DFT results

compound & symmetry & case & functional & remark & result \\
\hline
gaseous Ga(OH)3 & - & - & PBE0-D3(BJ) & - & dipole moment μ 0.01 D; energy of the highest-lying occupied molecular orbital -9.06 eV; theoretical energy difference between the LUMO and the HOMO 7.77 eV; E_ZPE 107.8 kJ/mol; S°_298 316 J/(mol K); harmonic ν̃ of the most intense IR band 312 cm^-1 \\
slab model of the tetragonal ZrO2 (100) surface (P42/nmc, free-standing, 8 cation layers) & - & each surface loses 1 O per 37 Å² cell and gains 2 F per O lost, hkl referred to a 3.6 × 3.6 × 5.2 Å cell & r2SCAN+rVV10 & not checked against measurements; it may have no barrier to the lower form; only metastable & specific surface energy (mean of both faces, relative to the crystal and free HF and H2O at 0 K) 0.5 J/m2; total energy referenced to the monoclinic (P21/c) bulk crystal and isolated HF and H2O at T = 0 K 215.6 meV per cation; relative energy (vs. this slab's lowest-energy structure found) 2 meV per cation; absolute difference in E_vac between the top and bottom surfaces 0.00 eV \\
β-Ga2O3 & C2/m & C on O's site next to Ge on Ga's site, charge -1, at a 4-fold site of O and a 4-fold site of Ga, Cs symmetry, atom: the defect's C, with 1 Ge and 3 Ga as neighbours & DFT (r2SCAN) & - & on-site force constant along the stiffest axis (all other atoms fixed) 36.8 eV/Å²; on-site force constant along the intermediate principal axis (all other atoms fixed) 21.3 eV/Å²; on-site force constant along the softest direction (all other atoms fixed) 18.0 eV/Å² \\
adatom of H on the Se face on free-standing monolayer MoSSe (Janus 2H) & - & - & rev-vdW-DF2 & the same atoms are lower as another defect; not checked against measurements & binding energy of the free neutral atom to the sheet (positive if bound) 0.63 eV \\
non-crystalline Al2O3 with 7.2 surface OH groups per square nanometer & - & reaction GeH4 → GeH3* + H*, A = 1.11 nm² per cell & optB88-vdW//r2SCAN+rVV10 & not checked against measurements; one patch of a glass that a learned potential made; the slab has a lower form & ΔE, separated reactants → adsorbed products 0.64 eV \\
Ru2Al3 & I4/mmm & interstitial Ru & RPBE + transition-state theory with r2SCAN vibrations & the same calculation in r2SCAN missed its lab check on diffusion in compounds; a lower path may exist; uses lower magnetic states in which it wasn't relaxed & log10 Dd ∥ c (defect diffusivity in cm²/s, T = 300 °C) -4.9 \\
*BH3 → *BH2 + *H on Ru(0001) predosed with chlorine to 5.9 atoms nm⁻² & - & in-plane cell area 1.02 nm² & rev-vdW-DF2 & not checked against measurements & energy of reaction with all species adsorbed separately -0.27 eV \\
atomic C adsorbed on Ir(111) precovered with 3.9 O per nm² & - & 1.03 nm² cell & rev-vdW-DF2 & - & net atoms-in-molecules (AIM) charge of the adsorbate -0.45 e; ΔΦ_ads 0.04 eV; largest harmonic frequency of the adsorbed species 605 cm^-1 \\
wurtzite Al0.67Sc0.33N with germanium substituted on 6.25% of cation sites and a compensating cation-vacancy concentration of 2.08% of cation sites & - & relaxed lattice parameters and positions (zero stress), one Al28Sc16Ge3N48 SQS, no configurational averaging & r2SCAN+rVV10 & this method missed its lab check & high-frequency dielectric constant perpendicular to the c axis 5.07; ε∞,∥ 5.27 \\
bare W(100) & - & one impact of a neutral 15 eV He atom, incident along the normal, on a line that passes 0.46 Å from W at the top and 1.80 Å from W 1.5 Å below the top, slab at 0 K & r2SCAN molecular dynamics & one trajectory, not a mean & maximum depth reached by the incident He (zero at the highest slab atom, positive into the slab) -0.98 angstrom; minimum projectile–W separation during the impact 1.13 angstrom; energy of the most energetic W recoil in the target 0.87 eV \\
the gas-phase ligand exchange InCp + AlCl3 → InCl + AlCpCl2 & - & - & collision-limit rate theory on ωB97M-V//ωB97X-D3(BJ) & not checked against measurements; no saddle was found, and the real rate may be far lower; one step's saddle wasn't found in DFT & log10 of an upper limit on the reaction probability per collision at 100 °C in the high-pressure limit -2.4; log10 of an upper limit on the reaction probability per collision at 200 °C in the high-pressure limit -1.8; log10 of an upper limit on the reaction probability per collision at 300 °C in the high-pressure limit -1.4; log10 of an upper limit on the reaction probability per collision at 400 °C in the high-pressure limit -1.2 \\
conversion of Ru(CH3CH(CH2)CH3)Cl3* + H* to RuCl3* + CH3CH(CH3)CH3* over the Al-terminated (100) surface of RuAl & - & - & harmonic transition-state theory on rev-vdW-DF2 & this method missed its lab check on barriers; a bond is so stretched that an adsorbate may be little more than its pieces & common logarithm of the rate constant of the back reaction in s⁻¹ per site, at 300 °C and unit coverages 10.1 \\
interstitial O2 in a-InGaZnO with In:Ga:Zn = 1:3:2 & - & charge -1, as a superoxide ion, with O bonded to Ga at 1.99 Å, and O bonded to Zn at 2.25 Å & DFT (r2SCAN) & a learned potential made the glass & d(O–O) 1.338 angstrom; maximum harmonic wavenumber ν̃_max of the defect atoms, host held fixed 1145 cm^-1; avg. Bader charge per atom of that O -0.41 e \\
wurtzite Al0.67Sc0.33N containing 8.33 at.% yttrium relative to total cations & - & relaxed lattice parameters and positions (zero stress), one Al28Sc16Y4N48 SQS, no configurational averaging & hybrid DFT (HSE06) & - & longitudinal bulk acoustic wave velocity along the c axis, open circuit 8.32 km s⁻¹ \\
an O vacancy near the interface of amorphous Al2O3 on amorphous InGaZnO4 & - & 2.0 Å into the amorphous Al2O3 from interface 2, total charge 0, reaction: the O vacancy + H2 → 2 H on its cations & r2SCAN+rVV10 & one path at one site in one model; may include a change elsewhere in the stack; not checked against measurements & final-state energy, EFS, with the bare neutral site and H2 in the gas phase as the energy zero -0.46 eV \\
H scission step SiH2OC(CH3)(CHC(CH3)(O))* → SiHOC(CH3)(CHC(CH3)(O))* + H* on the (0001) facet of Co & - & - & RPBE//rev-vdW-DF2 & not checked against measurements & energy of reaction with all species adsorbed separately -0.18 eV \\
nitrogen substituting for oxygen in amorphous indium gallium zinc oxide (In:Ga:Zn = 1:2:1) & - & oxygen site, nearest neighbors in the defect-free cell: Zn 1.99 Å, In 2.16 Å, Ga 2.18 Å, In 2.23 Å & hybrid DFT (HSE06) & a learned potential made the glass; not checked against measurements, and a related check on crystals missed; one site in one model & (+1/-1) level relative to the valence band maximum 1.42 eV \\
monoclinic P21/c ZrO2 with 12.5% cation-site Yb doping and 3.12% of O sites vacant for charge compensation & - & relaxed lattice parameters and positions (zero stress), one Zr28Yb4O62 SQS, no configurational averaging & HSE06 on r2SCAN+rVV10 geometries & not checked against measurements & energy difference from the polar Pca2_1 phase, E − E(Pca2_1) -42.8 meV per formula unit \\
AlN(10-10), with one F on each top Al and one H on each top N, after adsorbing 8.6 HF per nm² & - & removal of one surface atom as NH3(g), surface area of 0.93 nm² per cell & RPBE//r2SCAN+rVV10 & not checked against measurements; a rebuilt layer, which a real surface needn't reach; an upper bound & lowest removal energy found among the sites, with any ligands supplied by the surface 1.25 eV \\
Al(CH3)Cl* dissociation into AlCl* and CH3* on the Al/Co-terminated CoAl(110) surface & - & - & rev-vdW-DF2 & - & r(Al···C) of the scissile bond in the transition structure 2.29 angstrom; TS imaginary mode frequency with a frozen slab (absolute value) 38 cm^-1; net QTAIM charge on the adsorbate in the transition state 0.48 e; zero-point energy correction to the forward activation energy -0.01 eV \\
short-circuited metal-ferroelectric-metal capacitor of P4mm PbZr0.5Ti0.5O3(001) with SrO-terminated SrMoO3(001) as the metal & - & 17 cation planes thick, ending in (Zr,Ti)O2, ordered alloy, cubic perovskite SrMoO3 strained to fit the film, abrupt single-domain model, planes counted from the interface that the polarization points away from & r2SCAN+rVV10 & not checked against measurements & Fermi-level density of states of cation layer 1 0.0069 per eV per cation; Fermi-level density of states of cation layer 2 0.00039 per eV per cation; Fermi-level density of states of cation layer 3 8.5e-05 per eV per cation; Fermi-level density of states of cation layer 4 1.3e-05 per eV per cation; Fermi-level density of states of cation layer 5 2.4e-06 per eV per cation; Fermi-level density of states of cation layer 6 7.7e-07 per eV per cation \\
(001)-oriented monoclinic HfO2 on amorphous SiO2 & - & Hf atom (bonded to 6 O at 2.03 to 2.25 Å and 1 H at 2.04 Å; bonded to the added H; 1.0 Å into the monoclinic HfO2 from the interface) at an O vacancy with added 2 H (charge 0; 0.3 Å into the amorphous SiO2 from the interface) in a stack & HSE06 ΔSCF & atoms' shifts narrowly missed their lab check; one small model of the interface; atoms move off their sites; the frozen core made Hf's shifts 21% too large in test molecules & EB(Hf 4f, with defect) − EB(Hf 4f, same atom without defect) -0.38 eV \\
the gas-phase dissociation ZrMeF2 → ZrMeF + F & - & - & PBE0-D3(BJ)//ωB97X-D3(BJ) & not checked against measurements; a ground state's spin is unsure & bond dissociation energy D_0 6.79 eV \\
non-crystalline TiO2 with 4.1 surface OH groups per square nanometer & - & reaction O-H* + Hf(NMe2)4 → O-Hf(NMe2)3* + HNMe2 (Hf(NMe2)4 = tetrakis(dimethylamido)hafnium) at a full inhibitor layer of 3-hexyne (bound by hexyne + H* → C6H11*; 2.7 per nm²), in-plane cell area 1.46 nm², pressure of the gas 10 Pa & transition-state theory on rev-vdW-DF2//r2SCAN+rVV10 & not checked against measurements; an unconfirmed saddle; one patch of a glass that a learned potential made; with estimated vibrations & log10 of the net turnover frequency in s⁻¹ at 150 °C, neglecting competing reactions -13.8; log10 of the net turnover frequency in s⁻¹ at 250 °C, neglecting competing reactions -12.4; log10 of the net turnover frequency in s⁻¹ at 350 °C, neglecting competing reactions -11.5 \\
CH3NC(CH3)NCH2 adsorbate on the Al/Ni-terminated NiAl(110) facet & - & - & r2SCAN+rVV10//rev-vdW-DF2 & the same calculation in rev-vdW-DF2 missed its lab check & adsorption energy E_ads (negative = bound) -2.71 eV; energy of formation from CH4(g), NH3(g) and H2(g) 4.21 eV \\
thermal ALD of Al3Ta on Al-terminated Al3Ta(110) from Ta((CH3)3CN)(N(CH3)2)3, then AlH3(N(CH3)3) & - & doses: 10 Pa for 2 s then 100 Pa for 10 s, with 5 s purges & a mean-field microkinetic model on RPBE//rev-vdW-DF2 (worse than guessing on published processes) & this model missed its lab check; growth from the precursor alone may be false; the model has no sink for the precursor's carbon, so any that stays limits growth; some by-products' volatility is assumed; saturation is unsure, as dense layers rebuild the surface; no growth of Al3Ta; that may be false, as this functional puts deposition too far uphill; the co-reactant alone keeps depositing its own metal; not yet steady & net per-cycle Al growth at 100 °C 0.50 atoms/nm²; net per-cycle Ta growth at 100 °C 0.00 atoms/nm² \\
NH2-covered Pt(111) & - & in-plane cell area 1.29 nm² & optB88-vdW//rev-vdW-DF2 & the surface itself rearranges & average formation energy per adsorbed species at 7.8 per square nanometre, relative to NH3 and H2 in the gas phase 0.21 eV \\
gaseous SiCl2(CH2CH2CH3)(NHSiH2NHSiH2Cl) & - & - & ωB97X-D3(BJ) & - & molecular dipole moment 1.77 D \\
SiC (polytype 3C, space group F-43m, dopant Al, Si-site dopant occupancy 6.25%, concentration 3.0×10²¹ cm⁻³) & - & periodic neutral impurities, r2SCAN lattice of the undoped host, spin-orbit coupling neglected & HSE06 on r2SCAN geometries & not checked against measurements & number of free holes per dopant atom 1; theoretical host bandgap before doping 2.223 eV \\
clean copper (111) surface & - & tetrakis(dimethylamido)hafnium adsorbed on a full inhibitor layer of benzenethiol (bound by PhSH → C6H5S* + ½ H2; 5.4 per nm²), less one molecule per cell,, A = 1.48 nm² per cell & r2SCAN+rVV10 & - & d_min(N_molecule–H_inhibitor) 2.56 angstrom; Δz of the precursor's Hf from the undisturbed layer's top heavy atom, positive above it 4.0 angstrom; total Bader charge of the adsorbed molecule 0.01 e \\
two-atom system of uncharged S and Pb in free space & - & state: lowest found, energy reference: free atoms & scalar-relativistic PBE0 & not checked against measurements; lacks spin-orbit coupling, which matters here & two-body interaction energy at 1 Å separation 154.3 eV; two-body interaction energy at 1.1 Å separation 100.5 eV; two-body interaction energy at 1.2 Å separation 66.00 eV; two-body interaction energy at 1.3 Å separation 42.96 eV; two-body interaction energy at 1.4 Å separation 27.19 eV; two-body interaction energy at 1.5 Å separation 16.27 eV \\
bixbyite In2O3 & Ia-3, #206 & Mg substitutional on In next to a vacancy on the O sublattice, charge +2, spin 1/2, on the In site with 6 O at a mean 2.19 Å, about C1 symmetry, nucleus: In with 5 O at 2.10 to 2.21 Å, 2.61 Å from the atom with the most spin & PBEsol on HSE06 geometries & the isotropic part lacks core polarization & ¹¹⁵In isotropic hyperfine constant -95.8 MHz; ¹¹⁵In dipolar hyperfine coupling T (A∥ = A_iso + 2T) 1.39 MHz \\